First-principles data

optB88-vdW//rev-vdW-DF2 run on CH3CHI adsorbed on the (111) face of rhodium after preadsorption of 1.9 C5H4CH3 groups per nm², surface cell area 1.57 nm² (remark: the same calculation in rev-vdW-DF2 missed its lab check on clean surfaces; an adsorbed state may be short-lived) finished: ΔEf (vs. CH4(g), HI(g), H2(g)) = 1.11 eV
optB88-vdW//rev-vdW-DF2 run on Ni(CO)3 adsorbate on NiAl(100), Al-terminated (remark: the same calculation in rev-vdW-DF2 missed its lab check; some starts fell apart, so it may be short-lived) finished: ΔE_form (ref. Ni(s), CH4(g), H2O(g), H2(g)) = 3.74 eV
RPBE//rev-vdW-DF2 run on Al(CH3CH(CH2)CH3)* on Al/Ru-terminated RuAl(110) (remark: the same calculation in rev-vdW-DF2 missed its lab check) finished: formation energy referenced to solid Al and gas-phase CH4 and H2 = 1.97 eV
HSE06 hybrid DFT run on Si_C near the nitrided SiO2/4H-SiC(11-20) interface, 5.3 Å into the 4H-SiC from interface 2, at a site bonded to 4 Si, Fermi level at the VBM of 4H-SiC, against Si and graphite (remark: one site in one model; not checked against measurements) finished: E_f (q = +2) = 4.11 eV, E_f (q = +1) = 3.90 eV, E_f (q = 0) = 4.15 eV